Calculated properties

| Formula | Symmetry | Case | Theory | Closest separation of the Zn atom pair [Å] |
|---|---|---|---|---|
| Th4Al7Zn | C222_1 | middle pair | r²SCAN | 4.914 |